Computed values

[r²SCAN+rVV10] SnSbTe₂I [P321], (0001) slab: ionisation energy = 5.4 eV
[r2SCAN] LaDyO3 [Pnma], (100) surface (remark: 4f levels left out): ionisation energy = 5.4 eV
[r2SCAN] CoAlO3 [P63/mmc], (0001) surface, no spin: ionisation energy = 6.5 eV
[r2SCAN] Ca2MgMoO6 [P-1], (110) surface: ionisation energy = 5.2 eV
[r2SCAN] In₂Ni₂O₇ [Fd-3m], (110) slab, non-spin-polarized: ionisation energy = 6.6 eV
[r2SCAN] Ge₅Te₂S₈ [I-4], (100) slab: ionisation energy = 6.2 eV
[r2SCAN] Pa₃Y₂TlO₁₂ [P-3m1], (01-12) slab: ionisation energy = 6.7 eV
[r2SCAN] lead metaniobate [C2/c], (100) slab: ionisation energy = 5.6 eV
[r2SCAN] barium hexafluorosilicate [R-3m], (11-20) slab: ionisation energy = 9.1 eV
[r²SCAN+rVV10] RbAg2NbS4 [I222], (100) surface: ionisation energy = 5.6 eV
[r2SCAN] GdHS [P-6m2], (11-22) surface: ionisation energy = 5.1 eV
[r2SCAN] magnesium sulfate [I4₁/amd], (100) slab: ionisation energy = 8.2 eV
[r2SCAN] W₄Cu₂O₁₃ [P-1], (100) slab: ionisation energy = 5.6 eV
[r2SCAN] SnLa₂CaO₆ [R-3], (11-20) slab: ionisation energy = 5.7 eV
[r²SCAN+rVV10] Cd₂HgF₆ [Immm], (101) slab: ionisation energy = 8.3 eV
[r2SCAN] GaIn₄SbAs₄ [I-4], (120) slab: ionisation energy = 5.0 eV
[r2SCAN] NaLa2SbO6 [P21/c], (011) surface: ionisation energy = 4.5 eV
[r²SCAN+rVV10] SnBa₃Si₃Se [Cc], (010) slab: ionisation energy = 3.3 eV
[r2SCAN] Ga₂Ca₂O₅ [Ima2], (010) slab: ionisation energy = 6.2 eV
[r2SCAN] SnGa₂MgLi₄O₈ [P4₃], (100) slab: ionisation energy = 6.2 eV
[r²SCAN+rVV10] TiTl₄O₄ [I-4], (110) slab: ionisation energy = 5.2 eV
[r2SCAN] GdK₂Br₅ [Pnma], (011) slab: ionisation energy = 6.4 eV
[r²SCAN+U+rVV10] Ni₄SrO₈ [R-3m], (0001) slab: ionisation energy = 2.7 eV
[r²SCAN+rVV10] GaCsSe₂ [C2/m], (20-1) slab: ionisation energy = 4.7 eV